compound & symmetry & functional & result \\
\hline
ThHfTe4I4 & C2 & r2SCAN+rVV10, averaged at 300 K & mean hole mass 1.59 mₑ \\
chromium selenide bromide (CrSeBr) & Pmmn & r2SCAN, averaged at 300 K & mean hole mass 0.21 mₑ \\
K2AuScI6 & P4/mmm & r2SCAN+rVV10, averaged at 300 K & mean hole mass 0.68 mₑ \\
FeKSSe & C2 & r2SCAN, averaged at 300 K & mean hole mass 1.26 mₑ \\
GeBr·H2O & Cm & r2SCAN+rVV10, averaged at 300 K & mean hole mass 0.73 mₑ \\
B$_{2}$CsNbO$_{6}$ & Pmn2$_{1}$ & r2SCAN, averaged at 300 K & mean hole mass 2.42 mₑ \\
AsGe$_{3}$Na$_{3}$P$_{2}$ & P3m1 & r2SCAN, averaged at 300 K & mean hole mass 0.45 mₑ \\
Al$_{2}$Ga$_{4}$O$_{9}$ & P$\bar{3}$c1 & r2SCAN, averaged at 300 K & mean hole mass 2.46 mₑ \\
Sr2TaO3N & Immm & a calculation of effective masses (r2SCAN on HSE06's structure, without spin-orbit coupling) & mean hole mass 0.40 mₑ; density-of-states mass of the electrons 1.03 mₑ; electron mass in the lightest direction 0.16 mₑ; electrons' distance to the next band at their edge 1.16 eV; density-of-states mass of the holes 1.10 mₑ; hole mass in the lightest direction 0.15 mₑ \\
thallium(III) oxychloride (TlOCl) & Pmmn & a calculation of effective masses (r2SCAN on HSE06+D3's structure, without spin-orbit coupling) & mean hole mass 2.15 mₑ; density-of-states mass of the electrons 0.27 mₑ; electron mass in the lightest direction 0.24 mₑ; electron mass in the heaviest direction 0.34 mₑ; electrons' distance to the next band at their edge 2.56 eV; density-of-states mass of the holes 6.82 mₑ \\
AgAlS2 & R3m & r2SCAN+rVV10, averaged at 300 K & mean hole mass 0.71 mₑ \\
Au$_{2}$BaGeSe$_{4}$ & P$\bar{4}$2$_{1}$c & r2SCAN+rVV10, averaged at 300 K & mean hole mass 1.46 mₑ \\